Within r2SCAN+rVV10, NbZrSr2Rb4O7N in P1, #1 is found to have a mass per unit volume of 5.07 g/cc, a decomposition energy (negative if stable) of 55 meV/atom and an E_coh of 5.24 eV atom⁻¹.
Within r2SCAN+rVV10, BeZn3Te4 in P6_3mc, #186 is found to have a mass per unit volume of 5.58 g/cc, a decomposition energy (negative if stable) of 13 meV/atom and an E_coh of 2.87 eV atom⁻¹.
Pd2Pt4Au3 in Immm was studied in r2SCAN meta-GGA, where its mass per unit volume equals 18.37 g/cc, its decomposition energy (negative if stable) equals 32 meV/atom, its E_coh equals 4.58 eV atom⁻¹ and its total density of states (TDOS) at EF equals 1.09 per eV per atom.
Al2Hf7Y2Ca3Te5 in I4/mmm, #139 was studied in DFT (PBEsol), where its mass per unit volume equals 7.96 g/cc, its decomposition energy (negative if stable) equals 28 meV/atom and its total density of states (TDOS) at EF equals 0.49 per eV per atom.